DFT results

1. MoTa$_3$(010) in P2$_1$/m, 9.2 Å thick: HSE06 workfunction 4.87 eV
2. GaMg$_3$(111) in Pm$\bar{3}$m, 5.0 Å thick: r²SCAN workfunction 4.00 eV
3. CTiV(110) in I4$_1$md, 8.5 Å thick: mBEEF workfunction 4.25 eV
4. Mg$_5$Rh$_6$Sn(010) in Cmmm, 13.1 Å thick: r2SCAN+D3(BJ) workfunction 4.30 eV